{"formula": "(111)-oriented silicon in which every top surface atom carries one H atom", "case": "etch step (*Si)GeCl3 → *SiCl + GeCl2(g) (GeCl2 leaving), cell area 1.15 nm²", "xc": "rev-vdW-DF2//r²SCAN+rVV10", "remark": "not checked against measurements", "reaction energy (to the adsorbed products, before desorption) [eV]": 0.21}
{"formula": "free-standing (001) slab of polar orthorhombic (Pca21) ZrO2 with 6 cation layers", "case": "polar direction c, O exchanged for NH at a coverage of 1 per 27 Å² per face, face signs follow the as-cut polarization", "xc": "one-shot HSE06 on r²SCAN+rVV10 orbitals and geometries", "remark": "not checked against measurements", "bulk energy of the parent phase with respect to monoclinic P21/c bulk [meV per cation]": 62.4}
{"formula": "CHCHC* → CHC* + CH* on Si-terminated tetragonal MoSi2(112)", "xc": "optB88-vdW//rev-vdW-DF2", "remark": "not checked against measurements; the surface itself rearranges", "reaction energy relative to isolated adsorbed species, without coadsorbate interactions [eV]": 0.08}
{"formula": "ionizing collision of an electron with a free VOF3 molecule producing VOF2 + F⁺ + 2e", "xc": "r²SCAN-D4//ωB97X-D3(BJ)", "remark": "not checked against measurements", "thermodynamic threshold energy at 0 K [eV]": 22.89}
{"formula": "free-standing (011) slab of polar orthorhombic (Pca21) Hf0.5Zr0.5O2 with 6 cation layers", "case": "polar axis: c, ordering: alternate Hf and Zr planes, cell area: 37 Å², adsorbed per face: 3 H2O/cell, positive-to-negative face transfer: 1 H⁺/cell", "xc": "r²SCAN+rVV10", "remark": "the same calculation in HSE06 missed its lab check; some molecules are loosely bound and turn easily; sensitive to the arrangement of H; the k-mesh can miss a band edge", "ionization energy (IE) from the bulk VBM at the face with positive polarization charge [eV]": 6.44, "depth of the bulk valence band maximum below the vacuum level of the negative polar face [eV]": 6.73}
{"formula": "hexagonal Ru", "sg": "P6_3/mmc", "case": "Sn at an Ru lattice site, (0001)⟨11-20⟩ edge dislocation,, 1/3⟨11-20⟩(0001) slip system, line direction ξ = ⟨1-100⟩, 1 defect per 9.3 Å of line length", "xc": "RPBE on PBEsol geometries", "remark": "the same calculation in r2SCAN missed its lab check in other metals", "defect–dislocation binding energy, positive for attraction [eV]": 1.93}
{"formula": "model native oxide of W: a-WO3, 4.1 OH nm⁻²", "case": "reaction Hf(NMe2)4 → Hf(NMe2)3* + NMe2* (Hf(NMe2)4 = tetrakis(dimethylamido)hafnium), surface cell area 1.46 nm²", "xc": "r²SCAN+rVV10", "remark": "one patch of a glass that a learned potential made", "r(Hf–O) for the bond formed, product structure [Å]": 2.09, "r(N–W) for the bond formed, product structure [Å]": 1.95}
{"formula": "F-terminated amorphous SiO2 (4.1 F nm⁻²)", "case": "C atom (in CH3; bonded to 3 H, and to Si of the surface) of reacted AlMe3 (split into C2H6Al (on F and O) and CH3 (on Si)), surface coverage 0.69 nm⁻²", "xc": "r²SCAN ΔSCF on r²SCAN+rVV10 geometries", "remark": "its lab check passed, but had no case like this; one small patch, and a learned potential made the glass; the surface is metastable, as it has a lower form; other products may be lower", "C 1s binding energy (referenced to the vacuum level of the adsorbate-free surface, calibrated to one measured line) [eV]": 290.48}
{"formula": "amorphous In-Ga-Zn oxide (In:Ga:Zn = 3:1:2)", "case": "In atom (with a share of the trapped electrons; neighbours O at 2.08, 2.09, 2.14 and 2.14 Å; H at 1.98 Å; nearest metal Zn at 3.11 Å; 1.98 Å from the defect) at an O vacancy holding one H (charge -1; as H on metal; the missing O was bonded to 3 In and 1 Zn; nearest metals In at 1.7 Å, In at 2.1 Å, In at 2.5 Å, In at 2.7 Å and Zn at 3.7 Å)", "xc": "LAK on r²SCAN geometries", "remark": "such values missed their lab check, which had only other elements; a learned potential made the glass; it may ionize in a larger cell; metals trap two of the electrons, and in HSE06 such forms are almost never as stable as charge +1", "QCC C_Q for In-115 [MHz]": -134, "η (EFG)": 0.51}
{"formula": "amorphous InGaZnO4 with OH (rearranged, 3.4 HCl adsorbed per nm²)", "case": "1.16 nm² supercell", "xc": "r²SCAN+rVV10", "remark": "a rebuilt layer, which a real surface needn't reach; from a provisional projection; one patch of a glass that a learned potential made", "baseline mean ICOHP per surviving Ga–O back bond, prior to modification, surface Ga that goes on to bond 1 added Cl [eV]": -5.99, "final-state average ICOHP of the unbroken back bonds to O of surface Ga atoms having 1 added Cl neighbors [eV]": -5.24}
{"formula": "gaseous InMe(SMe)", "case": "name: (methanethiolato)(methyl)indium", "xc": "ωB97M-V//ωB97X-D3(BJ)", "In 5s character of the added electron's orbital in the geometry-optimised anion [%]": 34, "In 5p character of the added electron's orbital in the geometry-optimised anion [%]": 28, "C 2p character of the added electron's orbital in the geometry-optimised anion [%]": 16, "S 3p character of the added electron's orbital in the geometry-optimised anion [%]": 11, "proportion of the added electron's orbital lying outside the occupied shells of the free atoms at the optimized anion geometry [%]": 6, "rms radius of the anion orbital holding the extra electron after geometry relaxation [Å]": 2.3}
{"formula": "β-Si3N4", "sg": "P6_3/m", "case": "Re-on-Si substitution (Re(Si)), overall spin moment 1 μB when the defect charge is -4, 2 μB when it is -5, metastable arrangement when it is -4", "xc": "DD-r²SCAN", "remark": "one charge is never the lowest (negative U); a lower electronic state was found; an unsure charge correction; such values missed their lab check", "vertical photoluminescence energy for electron capture at charge -4 [eV]": 1.37, "vertical photoionisation energy for electron release from charge state -5 [eV]": 2.64, "vertical emission energy for radiative capture of a hole by the defect in charge state -5 [eV]": 4.31, "vertical excitation energy from the VBM to the defect level, initial charge state -4 [eV]": 5.58}
{"formula": "monoclinic Al7InN8", "sg": "Cm", "case": "Au-on-Al substitution (Au(Al)), ordered alloy, Wyckoff position 4b, coordinated by 4 N at an average distance of 1.90 Å", "xc": "r²SCAN with HSE06 band edges", "remark": "spin-orbit coupling matters here, and is left out; less sure for a partly filled d or f shell; a charge may not be stable; a lower state may be missing; the host's gap may be too narrow", "(2+/+) double donor level above the valence band [eV]": 0.27, "(2+/+) double donor level below the conduction band [eV]": 4.26}
{"formula": "gas-phase reaction Mo(CO)5 + Si(OH)(CH3)(OSiH3)2 → MoH(OSi(CH3)(OSiH3)2)(CO)5", "case": "second reactant: a molecular model of a silanol beside a methyl; surface modeled: a low-k organosilicate", "xc": "ωB97M-V//ωB97X-D3(BJ)", "remark": "not checked against measurements; the product's new H bridges the metal and a ligand's carbon", "heat of reaction ΔH at 298 K [kJ/mol]": 1.7, "Gibbs free energy of reaction at 100 °C and 1 bar [kJ/mol]": 75.6, "Gibbs free energy of reaction at 200 °C and 1 bar [kJ/mol]": 96.4, "Gibbs free energy of reaction at 300 °C and 1 bar [kJ/mol]": 117.1, "Gibbs free energy of reaction at 400 °C and 1 bar [kJ/mol]": 137.8}
{"formula": "D022 Ga3Hf", "sg": "I4/mmm", "case": "geometry optimized at the r²SCAN level", "xc": "DFT (r2SCAN)", "resistivity–mean free path product for transport along a, constant-λ approximation [×10⁻¹⁶ Ω m²]": 14.5, "ρλ along the c axis at constant λ [×10⁻¹⁶ Ω m²]": 16.3, "ρ·λ (constant-MFP model, with ρ taken as 3/Tr σ) [×10⁻¹⁶ Ω m²]": 15.0}
{"formula": "4H-SiC", "sg": "P6_3mc", "case": "Ni-on-Si substitution (Ni(Si)), most stable configuration of each charge state", "xc": "hybrid DFT (HSE06)", "remark": "not checked against measurements", "relaxation volume ΔV_rel of the 0 charge state [Å³]": 1.9, "slope of the defect formation energy versus biaxial strain in the (001) plane (tensile positive) for charge state 0 [meV/%]": -13, "strain sensitivity of the defect formation energy under [100] uniaxial tensile stress, signed minimum over orientations (q = 0) [meV/%]": -51, "strain sensitivity of the defect formation energy under [100] uniaxial tensile stress, signed maximum over orientations (q = 0) [meV/%]": 17}
{"formula": "Zr adatom on (001)-oriented C49 ZrSi2 with a mixed Si/Zr outermost layer", "case": "ideal bulk termination", "xc": "r²SCAN + transition-state theory with r²SCAN vibrations", "remark": "this method missed its lab check on pure metals' adatoms; its lowest form is Zr on Si's site plus Si adatom; a lower path may exist; uses lower magnetic states in which it wasn't relaxed; this ideal face wouldn't be stable in equilibrium", "log10 of the single-defect diffusivity in the [100] direction in cm² s⁻¹ at 300 °C": -14.1, "decimal logarithm of the thickness-weighted surface mass diffusivity δD in cm³/s at 100 °C, [100] direction, in the stoichiometric crystal": -53.8, "decimal logarithm of the thickness-weighted surface mass diffusivity δD in cm³/s at 300 °C, [100] direction, in the stoichiometric crystal": -38.4, "decimal logarithm of the thickness-weighted surface mass diffusivity δD in cm³/s at 400 °C, [100] direction, in the stoichiometric crystal": -34.2}
{"formula": "MgCl2(10-14) facet", "case": "reaction Mg* + pyridine(g) → Mg(py)* (py = pyridine) at a top Mg atom (originally bonded to 5 Cl), 1.56 nm² supercell", "xc": "RPBE//r²SCAN+rVV10", "remark": "not checked against measurements", "ligand-uptake reaction energy [eV]": -0.65}
{"formula": "clean TiN(100) surface", "case": "reaction pyrrole → C4H4N* + H* (by C-H scission, with the H going to the surface's N), 1.16 nm² supercell, gas pressure 10 Pa", "xc": "transition-state theory on r²SCAN+rVV10", "remark": "this method missed its lab check on sticking probabilities; its electronic state is in doubt; with estimated vibrations", "log10 of the attempt frequency for reaction from the adsorbed state in s⁻¹ at 250 °C": 12.5, "log10 of the first-order rate constant for reaction of the adsorbed species, in s⁻¹, at 250 °C": 1.7}
{"formula": "the gas-phase dissociative ionization e⁻ + SeMe(SMe) → SeMe⁺ + SMe + 2 e⁻", "xc": "CCSD(T)//ωB97X-D3(BJ)", "remark": "not checked against measurements", "thermodynamic threshold energy at 0 K [eV]": 11.23}
{"formula": "rutile SnO2", "sg": "P4_2/mnm", "case": "C-on-Sn substitution (C(Sn))", "xc": "DFT (r2SCAN)", "remark": "this charge state isn't settled", "nearest-neighbour distance d_NN of C (neighbour: O), charge +2 [Å]": 1.28, "C displacement from the ideal lattice site, charge state +2 [Å]": 1.20}
{"formula": "the aqueous cleavage of the B-O bond of B(OH)F-OSi(OH)3 (a cluster model of borosilicate glass) by F⁻", "case": "3 further explicit waters, etchant at 1 mol/L, associative path", "xc": "DLPNO-CCSD(T)/CBS//B3LYP-D4 plus ωB97M-V/SMD solvation", "remark": "this method missed its lab check", "free energy of the pre-reaction complex with respect to the isolated reactants at 25 °C [kJ/mol]": -3.4, "relative Gibbs energy of TS1 (B-F formation, 25 °C, separated reactants taken as zero) [kJ/mol]": 16.7, "relative Gibbs energy of the intermediate adduct (25 °C, separated reactants taken as zero) [kJ/mol]": -32.8, "ΔG_PC relative to isolated reactants (T = 25 °C) [kJ/mol]": -22.4}
{"formula": "short-circuited Au(001)/BaTiO3(001)/Au(001) capacitor with a tetragonal P4mm film", "case": "17 cation planes thick, ending in BaO, fcc Au strained to fit the film, abrupt single-domain model", "xc": "PBEsol with a finer k-mesh on r²SCAN+rVV10 geometries", "remark": "the same calculation in r2SCAN+rVV10 missed its lab check; includes any change in the interface's bonding", "n-type SBH difference between polarization states (away from minus toward the electrode) [eV]": 0.40}
{"formula": "third intermediate in the aqueous cleavage of the Si-O bond of Si(OH)F2-OSiH3 (a cluster model of SiO2) by HF2⁻ with NH4⁺", "case": "3 further explicit waters, etchant at 1 mol/L, its parts already together, associative path; at this point: adduct", "xc": "B3LYP-D4/C-PCM", "silicon–oxygen separation along the bond to the leaving group [Å]": 1.796}
{"formula": "Si0.5Ge0.5(100)-(2×1), with one H on each dimer atom", "case": "etch step (*Ge)SiH3 + H(g) → *Ge• + SiH4(g) (H• breaking the last Si-Ge back bond, from the Si side; once the site has reacted with 2 H2), at a site where one Si atom starts bonded to H at 1.48, H at 1.48, H at 1.49, Ge at 2.39 Å, 1.22 nm² cell", "xc": "rev-vdW-DF2//r²SCAN+rVV10", "remark": "r2SCAN+rVV10 missed its lab check on barriers; its electronic state is in doubt; no saddle was found; one random arrangement of the alloy; semilocal DFT tends to lower or remove radicals' barriers", "highest overall barrier between any state and a later state, with the desorption step counted [eV]": 0.25}
{"formula": "antipolar orthorhombic Pbca Hf0.5Zr0.5O2 with cation fractions of 12.5% indium and 12.5% tantalum", "case": "relaxed lattice parameters and positions (zero stress), one Hf12Zr12In4Ta4O64 SQS, no configurational averaging", "xc": "r²SCAN+rVV10", "V per cation [Å³]": 33.08}
{"formula": "Si0.75Ge0.25(001) channel strained to Si with HfO2/SiO2 as gate dielectric", "case": "Si atom (bonded to 2 Si at 2.34 Å and 2 Ge at 2.38 to 2.39 Å; 3.3 Å from the defect's centre; 7.2 Å into the Si0.75Ge0.25 from the Si0.75Ge0.25/SiO2 interface at the channel's upper face) at interstitial H (charge +1; 6.6 Å into the Si0.75Ge0.25 from the Si0.75Ge0.25/SiO2 interface at the channel's lower face) in a stack", "xc": "HSE06 ΔSCF", "remark": "atoms' shifts narrowly missed their lab check; one small model of the interface; the alloy is an ordered stand-in; the frozen core made Si's shifts 12% too large in test molecules", "E_B(Si 2p, with defect) − E_B(Si 2p, same atom without defect) [eV]": 0.39}
{"formula": "N-Si2Ga dangling bond near the polar Al0.25Ga0.75N/Si3N4 interfaces", "case": "1.5 Å into the amorphous Si3N4 from interface 1, the metal face, (0001), of Al0.25Ga0.75N against Si3N4, total charge 0, reaction: N• + H2 → N-H + H", "xc": "HISS", "remark": "one path at one site in one model; the bonds that change differ from those named; the released atom ends up bonded, not free; more than one step, with one saddle converged; not checked against measurements", "E_TS relative to neutral DB + H2(g) [eV]": 1.17}
{"formula": "gas-phase dissociation Ir(NMe2)3⁻ → Ir(NMe2)2 + NMe2⁻", "xc": "ωB97M-V//ωB97X-D3(BJ)", "remark": "not checked against measurements", "E_diss at 0 K [eV]": 2.48}
{"formula": "gas-phase reaction BCl2(NHEt) → BHCl2 + HN=CHMe", "xc": "CCSD(T)//PBE0-D3(BJ)", "remark": "not checked against measurements", "heat of reaction at 298 K (ΔH, negative if exothermic) [kJ/mol]": 219.1}
{"formula": "tetragonal Pd2YSi2", "sg": "I4/mmm", "xc": "DFT (r2SCAN)", "remark": "not checked against measurements", "resistivity–mean free path product for transport along a, constant-λ approximation [×10⁻¹⁶ Ω m²]": 14.9, "ρλ along the c axis at constant λ [×10⁻¹⁶ Ω m²]": 7.55, "direction-averaged ρ₀λ product (constant mean free path approximation) [×10⁻¹⁶ Ω m²]": 11.2}
{"formula": "a-InGaZnO (In:Ga:Zn = 1:3:6)", "case": "O atom (bonded to 1 Ga and 2 Zn; 2.84 Å from the defect) at interstitial H (charge -1; as H on metal; nearest metals Zn at 1.6 Å, Ga at 2.4 Å, Zn at 2.8 Å, Zn at 2.9 Å and Zn at 3.0 Å)", "xc": "HSE06 on r²SCAN geometries", "remark": "such values missed their lab check; a learned potential made the glass; usually not the lowest form at this charge", "¹⁷O quadrupole coupling constant (C_Q) [MHz]": 4.90}